Calculated properties

| formula | symmetry | method | volume per atom [Å^3/atom] |
|---|---|---|---|
| YMg2S3 | C2/m | r2SCAN meta-GGA | 18.9 |
| C1 O1 Ti2 | R-3m, no. 166 | r2SCAN meta-GGA | 10.0 |